First-principles data

Sr-Mg-Zn compound Sr2MgZn (space group No. 160), Cu_Mg center, 1 of 7 replaced by DFT-PBEsol => unit-cell parameter a 4.676 Å, c-axis lattice parameter 22.77 Å, doped-site bond distance d_avg, averaged over the 3 nearest neighbours 2.539 Å, change in average atomic volume -1.988 %
Ag3PSe4 (space group No. 31) by DFT-r2SCAN => unit-cell parameter a 7.958 Å, length of lattice vector b 7.343 Å, c-axis lattice parameter 6.675 Å
Sc-Ag-Cu-Zn compound Sc4AgCu2Zn (space group No. 166), Pt_Cu center, 1 of 8 replaced by DFT-r2SCAN => unit-cell parameter a 4.678 Å, c-axis lattice parameter 22.98 Å, doped-site bond distance d_avg, averaged over the 14 nearest neighbours 3.064 Å, change in average atomic volume 0.156 %
MgZn2S2Te (space group Imm2) by DFT-HSE06 => unit-cell parameter a 4.048 Å, length of lattice vector b 4.097 Å, c-axis lattice parameter 17.23 Å, volumetric mass density 4.029 g/cm3, average nearest-neighbor distance 2.441 Å, shortest interatomic distance 2.392 Å